Crystal & System & Functional & Remark & Result \\
\hline
the reaction 2 Ni(iPr-dad)2(g) + 3/2 [AlCl3]2(g) → Ni2Al3(s) + 8 CH3CCH(g) + 8 HCN(g) + 15/2 H2(g) + 9 HCl(g) & iPr-dad: 1,4-diisopropyl-1,4-diazabutadiene & RPBE//rev-vdW-DF2 & this method missed its lab check, putting depositions too far uphill & E$_{elec}$(products) − E$_{elec}$(reactants) 33.41 eV; free energy change of the reaction at 200 °C, 1 bar of each gas 7.97 eV; free energy change of the reaction at 300 °C, 1 bar of each gas 3.51 eV; free energy change of the reaction at 400 °C, 1 bar of each gas -0.97 eV \\
the reaction AlI3* → AlI2* + I* on Al-terminated θ-CuAl2(001) precovered with 15.7 Al per nm² & 1.46 nm² cell & r²SCAN+rVV10//rev-vdW-DF2 & the same calculation in rev-vdW-DF2 missed its lab check on clean surfaces' barriers; an adsorbed state may be short-lived & activation barrier relative to the adsorbed reactant 0.11 eV \\
α-cristobalite SiO2(101) with 4.9 single silanols per nm² & band of the Si-O stretch of O bonded to Ru and Si (one mode per cell) at the reacting site after the step O-Ru(C5H5)* + H2O + H2O → O-Ru(OH)* + CpH + H2O (earlier: RuCp2 binds at O-H and loses Cp as CpH), 1.6 nm² cell & DFT (PBEsol) & the product may have lower forms & mean internuclear distance r of the bonds taking part in the stretch 1.608 Å \\
ReCl$_{5}$ + SiHCl$_{3}$ → Re(SiCl$_{3}$)Cl$_{4}$ + HCl (silylation, gas phase) & - & ωB97X-D3(BJ) & - & entropy of activation at 298 K and 1 bar relative to the separated reactants on the triplet path -163.6 J/(mol K); ZPE term in the triplet-channel enthalpy barrier referenced to infinitely separated reactants -5.9 kJ mol⁻¹ \\
Ru-on-Ru(10-11) thermal ALD (Ru(η4-C4H6)(PhEt) → O$_{2}$ → H$_{2}$) & doses: 10 Pa for 2 s then 100 Pa for 10 s then 100 Pa for 10 s, with 5 s purges, PhEt: ethylbenzene & a mean-field microkinetic model on r²SCAN+rVV10//rev-vdW-DF2 (worse than guessing on published processes) & this model missed its lab check; the precursor already loosens a ligand as it lands; the model has no sink for the precursor's carbon, so any that stays limits growth; saturation is unsure, as dense layers rebuild the surface; no growth of Ru; that may be false, as this functional puts deposition too far uphill & net growth per cycle (GPC) of Ru at 100 °C 0.021 atoms/nm² \\
bare rutile GeO2(110) & ordered monolayer of the phosphonic acid C6H7O3P (R-PO(OH)2 → RPO3H* + H*, R = phenyl, H* on a surface anion), 4.2 molecules per nm², 3 per cell & rev-vdW-DF2 & sensitive to the slab's thickness; not every molecule is bonded to the surface; protons moved, so the layer isn't quite the equation's product & average number of bonds to the surface 1.33 per molecule; mean O_ads–Ge_surf bond length 1.98 Å \\
cation-substituted wurtzite AlN with 25 Mg and 25 Zr atoms per 100 cation sites and all dopants in every other cation layer perpendicular to the c axis & Al$_{24}$Mg$_{12}$Zr$_{12}$N$_{48}$ supercell, zero stress, monodomain & DFT (LDA) & the same calculation in r2SCAN+rVV10 missed its lab check & piezoelectric strain coefficient d$_{33}$ 26.8 pm/V; piezoelectric strain coefficient d$_{31}$ -9.9 pm/V; piezoelectric strain coefficient d$_{15}$ -6.2 pm/V; effective thin-film piezoelectric constant d33,f, clamped in plane, along c 13.28 pm/V \\
amorphous gallium-zinc oxide (1:2 Ga:Zn) & Ga atom (bonded to 4 O; 3.43 Å from the defect) at an O vacancy (charge +2; the missing O was bonded to 1 Ga and 2 Zn; nearest metals Zn at 2.3 Å, Zn at 2.6 Å, Ga at 2.9 Å, Zn at 3.1 Å and Zn at 3.1 Å) & LAK on r²SCAN geometries & such values missed their lab check; a learned potential made the glass; the sign means little, as η is near 1 & nuclear quadrupole coupling constant C_Q of ⁷¹Ga -20.6 MHz \\